compound & symmetry & method & shear modulus [GPa] & Young's modulus [GPa] \\
\hline
AlSiP3 & Pnma & r²SCAN & 68 & 164 \\